Computed values

| crystal | symmetry | case | theory | remark | result |
|---|---|---|---|---|---|
| complex of BHBr2 with Al(CH3)2Br formed when BBr3 and AlH(CH3)2 exchange ligands in the gas phase | - | multiplicity = 1 | ωB97X-D3(BJ) | - | B-Br distance (bond that the reaction breaks) 2.10 Å; B-Br Mayer bond order (bond that the reaction breaks) 0.83; Al-H distance (bond that the reaction breaks) 3.48 Å; Al-H Mayer bond order (bond that the reaction breaks) 0.00; B-H distance (bond that the reaction forms) 1.19 Å; B-H Mayer bond order (bond that the reaction forms) 1.00 |
| wurtzite AlN with Cr on 41.7% of the cation sites | - | stress-free, one quasi-random Al28Cr20N48 cell | r2SCAN+rVV10 | an electronic state is unsure | volume per cation site 21.44 Å³; c/a ratio 1.512; mean internal parameter u 0.3982; net spin moment of the cell (from a start with parallel spins) 60 μB |
| wurtzite-type GaN with calcium substituted on 25% and zirconium on 25% of the cation sites | - | cell and ions relaxed to zero stress, one Ga24Ca12Zr12N48 SQS cell, single ferroelectric domain | DFT (PBEsol) | the same calculation in r2SCAN+rVV10 missed its lab check | piezoelectric constant d33 36.2 pm/V; piezoelectric constant d31 -13.4 pm/V; piezoelectric constant d15 -4.5 pm/V; piezoelectric constant d33,f of a clamped film (along c) 15.89 pm/V |
| ordered Ga0.125Al0.875N | Cm, monoclinic | C-for-Al substitution (CAl), atomically ordered alloy, substitution at the 4b Wyckoff site, 4 neighbouring N atoms, average site–N distance 1.89 Å | r2SCAN meta-GGA | - | unpaired electrons (charge +1) 0.0; unpaired electrons (charge 0) 1; unpaired electrons (charge -1) 0.0; local moment on the C atom (charge 0, in its PAW sphere) 0.45 μB |
| bare W(110) | - | (cyclopentadienyl)tris(dimethylamido)zirconium adsorbed, 1.13 nm² cell | optB88-vdW//r2SCAN+rVV10 | not checked against measurements; crowded by its periodic images; the adsorbed molecule has a nearly broken bond | molecular adsorption energy (negative if bound) -3.39 eV |
| amorphous multicomponent oxide with In, Ga and Zn cations in a mole ratio of 1:3:2 | - | Ga atom (bonded to 4 O at 1.82 to 1.88 Å), quenched sample no. 1, free of defects | LAK on r2SCAN geometries | such values missed their lab check; a learned potential made the glass; the sign means little, as η is near 1 | quadrupole coupling C_Q of ⁷¹Ga -14.6 MHz |
| CF3⁺ + Sn + 2e⁻ fragmentation channel of gas-phase Sn(CF3) under electron ionization | - | - | B2GP-PLYP-D3(BJ)//ωB97X-D3(BJ) | not checked against measurements; an atom's spin-orbit lowering may be too small | thermochemical threshold energy at 0 K 11.34 eV |
| nickel monosilicide (NiSi) | Pnma, orthorhombic | Ni randomly substituted for Si, 6% of Si sites, equivalent to 3.1 per 100 total lattice sites, no thermal vibrations, isotropic average | PBEsol + Kubo-Greenwood | not checked against measurements; a cell changed shape, which a film might not allow | residual resistivity 32.4 μΩ cm; residual resistivity per defect concentration 10 μΩ cm per % of sites |
| interfacial P in the Rh(111)/N-TiN(111) coincidence interface (N-terminated TiN) | - | one solute atom per 1.00 nm², with TiN strained -0.4% and -0.4% to fit a 16:13 surface-cell match at 13.9° rotation | RPBE | not checked against measurements; an idealized interface, with no sites tried inside the TiN | segregation energy from a substitutional site in bulk Rh (negative if bound) (most stable site) -1.12 eV |
| amorphous In-Ga-Zn oxide (In:Ga:Zn = 2:1:1) | - | In atom (bonded to 6 O at 2.05 to 2.31 Å), defect-free, quenched sample 7 | r2SCAN meta-GGA | such values missed their lab check, which had only other elements; a learned potential made the glass | quadrupole coupling C_Q of ¹¹⁵In -293 MHz; field-gradient asymmetry η 0.28 |
| initially bare Cu(111), after adsorbing 6.1 F per nm² | - | removal of one surface atom as CuF(g), 0.66 nm² cell | RPBE//r2SCAN+rVV10 | not checked against measurements; an upper bound | removal energy (at the easiest site found, with any ligands taken from the surface) 2.69 eV |
| TiN(111) surface with a full O monolayer at bulk-continuation N sites, one in three O present as O-H | - | reaction O-H* + RuO4 → O* and (RuO4·H)*, lateral cell area: 0.93 nm² | RPBE//r2SCAN+rVV10 | r2SCAN+rVV10 missed its lab check on barriers | transition-state energy (relative to the separated reactants) -2.16 eV |
| second intermediate in Ga–P bond cleavage of GaCl2(H2O)-PH2 (GaP cluster model) by H3PO4 in water | - | 3 further explicit waters, etchant at 1 mol/L, a path on which the metal first binds the new group; at this point: with the bond whole and a new group other than water on the metal | B3LYP-D4/C-PCM | - | Ga-P distance (bond to the leaving group) 2.392 Å |
| (B_Si + H) near the a-SiO2/a-InGaZnO4 interface (model 2) | - | at a depth of 3.0 Å in amorphous SiO2 from interface 1 | HSE06 hybrid DFT | one site in one model; includes a wider rearrangement of the stack; not checked against measurements | binding energy (positive if bound) relative to interstitial H 5.0 Å into the amorphous SiO2 (Fermi level at mid-gap of amorphous InGaZnO4) 1.87 eV; binding energy (positive if bound) relative to interstitial H 5.0 Å into the amorphous SiO2 (Fermi level at the CBM of amorphous InGaZnO4) 1.87 eV |
| ZnInGaO4 | R3m | La on Ga's site, ordered model, neutral, 1e20 defects/cm³, averaged over directions | HSE06 (partly with r2SCAN force constants) + T-matrix and Boltzmann transport | the same calculation in r2SCAN missed its lab check; the real, disordered material conducts heat much less well | lattice thermal conductivity at 300 K (free paths limited by boundaries to 20 nm) 4.92 W/(m K); lattice thermal conductivity at 300 K (free paths limited by boundaries to 100 nm) 7.97 W/(m K); lattice thermal conductivity at 300 K (free paths limited by boundaries to 1000 nm) 13.0 W/(m K) |
| C on S's site in free-standing monolayer 1T-SnS2 | - | - | HSE06 hybrid DFT | such sites, shapes and spins missed their lab check | net spin moment (charge -1) 1 μB; distance from the C atom to its nearest neighbour, Sn (charge -1) 2.17 Å; Bader charge of the C atom (charge -1) -1.08 e |
| HfZrO4 | Pc | C on O's site next to a vacancy of O, polar orthorhombic phase, Hf and Zr in alternate (001) planes, charge +3, spin 1/2, on the O site with 1 Hf and 2 Zr at a mean 2.11 Å and the O site with 2 Hf and 1 Zr at a mean 2.11 Å, about C1 symmetry, nucleus: O with 2 Hf at 2.13 to 2.28 Å and 2 Zr at 2.16 to 2.22 Å, 2.69 Å from the atom with the most spin | HSE06 hybrid DFT | - | net p spin on the atom (in its PAW sphere) 0.025 electrons |
| 4H-SiC(0001), with one H on each top Si atom, after adsorbing 6.1 HCl per nm² | - | lateral cell area of 0.98 nm² | r2SCAN+rVV10 | a rebuilt layer, which a real surface needn't reach; from a provisional projection; on the hexagonally stacked one of this polytype's two terraces | mean Cl-Si ICOHP (added Cl bonded to 1 Si) -7.37 eV; mean Cl-Si bond order ICOBI (added Cl bonded to 1 Si) 0.88 |
| CHCCHCHCCHC* → CCHCHCCHC* + CH* on Ru(10-11) | - | - | RPBE//rev-vdW-DF2 | not checked against measurements | reaction energy (each species adsorbed separately) -1.29 eV |
| m-zirconium(IV) oxide | - | As-for-O substitution (AsO), charge 0, spin 1/2, on the O site with 3 Zr at a mean 2.09 Å, about C1 symmetry, nucleus: Zr with 6 O at 2.07 to 2.29 Å and 1 As at 2.53 Å, 2.53 Å from the atom with the most spin | HSE06 hybrid DFT | this charge is never the stable one; the isotropic part is numerically unsure by about 3 MHz; the isotropic part lacks core polarization | isotropic ⁹¹Zr hyperfine coupling a -52.5 MHz |
| tantalum monophosphide (TaP) | I4_1md, tetragonal | freestanding (001) thin film (t = 1.14 nm), asymmetric slab of 8 atomic layers, Ta-terminated top surface, T = 300 K, transport along the lower-conductivity in-plane <100> direction | PBEsol + non-self-consistent spin-orbit coupling on rescaled r2SCAN geometries | not checked against measurements; functionals differ widely on its moments | ballistic conductance per width (Fermi level shifted by -0.2 eV) 6.49 G₀/nm; ballistic conductance per width (Fermi level shifted by -0.1 eV) 6.57 G₀/nm; ballistic conductance per width (Fermi level shifted by +0.1 eV) 5.79 G₀/nm; ballistic conductance per width (Fermi level shifted by +0.2 eV) 5.07 G₀/nm |
| wurtzite AlN with 12.5% Mg on the cation sublattice compensated by V_N on 4.17% of N sites | - | stress-free, Al42Mg6N46 SQS supercell, one configuration | HSE06 hybrid DFT | this method missed its lab check | theoretical band gap (counting any defect levels) 2.02 eV |
| bare Ge(100) slab with p(2×2) dimer buckling | - | etch step CH2F2(g) → CH2F (on 1 Ge) + F (on 1 Ge) (CH2F2 breaking its C-F bond), periodic slab with a lateral area of 1.28 nm² | RPBE//r2SCAN+rVV10 | not checked against measurements | activation barrier (from the adsorbed state) 0.82 eV; transition-state energy (relative to the separated reactants) 1.00 eV; reverse barrier 2.02 eV; overall barrier (largest rise from any state to a later one) 1.00 eV |
| a-In-Zn-O (cation ratio In:Zn = 1:1) | - | O atom (neighbours Zn at 1.91 Å (which has 4 O), Zn at 1.97 Å (3 O), In at 2.18 Å (5 O), In at 2.48 Å (6 O); 3.02 Å from the defect) at interstitial H (charge -1; as H on metal; nearest metals Zn at 1.6 Å, Zn at 1.8 Å, In at 2.6 Å, In at 2.8 Å and Zn at 3.2 Å) | r2SCAN ΔSCF | not checked against measurements; a learned potential made the glass; usually not the lowest form at this charge; includes a lasting rearrangement of the glass; without the cell's charged background, about 0.2 eV higher per unit of positive charge | core-level O 1s binding-energy shift (relative to its element's mean in the defect-free film) 0.16 eV |